Calculated properties

ordered KMg0.5Hg0.5F3 [Fm-3m] / DFT (r2SCAN) / average atomic basin volume of potassium from Bader analysis 19.7 Å3 / average atomic basin volume of magnesium from Bader analysis 4.4 Å3 / average atomic basin volume of mercury from Bader analysis 17.1 Å3 / average atomic basin volume of fluorine from Bader analysis 15.2 Å3
CoGeRh4Zn2 [P4/mmm] / DFT (r2SCAN) / average atomic basin volume of cobalt from Bader analysis 10.5 Å3 / average atomic basin volume of rhodium from Bader analysis 15.8 Å3 / average atomic basin volume of zinc from Bader analysis 10.2 Å3 / average atomic basin volume of germanium from Bader analysis 12.0 Å3
HfPd5Sn [P4/mmm] / DFT (r2SCAN) / average atomic basin volume of hafnium from Bader analysis 12.4 Å3 / average atomic basin volume of palladium from Bader analysis 18.0 Å3 / average atomic basin volume of tin from Bader analysis 18.1 Å3
Ru4Ta3Ti [Pmmm] / DFT (r2SCAN) / average atomic basin volume of titanium from Bader analysis 9.2 Å3 / average atomic basin volume of tantalum from Bader analysis 13.5 Å3 / average atomic basin volume of ruthenium from Bader analysis 18.4 Å3
S2Ta3 [Aem2] / DFT (r2SCAN) / average atomic basin volume of tantalum from Bader analysis 16.3 Å3 / average atomic basin volume of sulfur from Bader analysis 21.3 Å3
Sc2Ir3Ga5 [Cmc21] / DFT (r2SCAN) / average atomic basin volume of scandium from Bader analysis 11.0 Å3 / average atomic basin volume of iridium from Bader analysis 24.1 Å3 / average atomic basin volume of gallium from Bader analysis 14.4 Å3
LiCmOSe [P4/nmm] / DFT (r2SCAN) / average atomic basin volume of lithium from Bader analysis 3.5 Å3 / average QTAIM atomic volume of Cm 18.6 Å3 / average atomic basin volume of oxygen from Bader analysis 12.2 Å3 / average atomic basin volume of selenium from Bader analysis 36.7 Å3
GeS3Se4Y8 [R-3m] / DFT (r2SCAN) / average atomic basin volume of yttrium from Bader analysis 15.8 Å3 / average atomic basin volume of germanium from Bader analysis 32.7 Å3 / average atomic basin volume of selenium from Bader analysis 31.8 Å3 / average atomic basin volume of sulfur from Bader analysis 27.7 Å3
STi3 [P42/n] / DFT (r2SCAN) / average atomic basin volume of titanium from Bader analysis 13.4 Å3 / average atomic basin volume of sulfur from Bader analysis 19.1 Å3
CaGaZn2 [Amm2] / DFT (r2SCAN) / average atomic basin volume of calcium from Bader analysis 13.8 Å3 / average atomic basin volume of zinc from Bader analysis 19.5 Å3 / average atomic basin volume of gallium from Bader analysis 22.7 Å3
As2O6ThTl2 [C2/m] / r²SCAN+rVV10 / average atomic basin volume of thallium from Bader analysis 28.9 Å3 / average atomic basin volume of thorium from Bader analysis 18.0 Å3 / average atomic basin volume of arsenic from Bader analysis 18.2 Å3 / average atomic basin volume of oxygen from Bader analysis 15.8 Å3
Mn2TiSi [P4/mmm] / DFT (r2SCAN) / average atomic basin volume of manganese from Bader analysis 12.7 Å3 / average atomic basin volume of titanium from Bader analysis 9.4 Å3 / average atomic basin volume of silicon from Bader analysis 15.7 Å3